Q: What does hybrid DFT (HSE06) give for GaSnNbO6 (space group No. 113)?
A: The magnetic moment per atom is 0.00 Bohr magnetons per atom.

Task: estimate the r²SCANh result for Tl2CdTe2 (space group No. 72).
Answer: magnetic moment per atom 0.00 Bohr magnetons per atom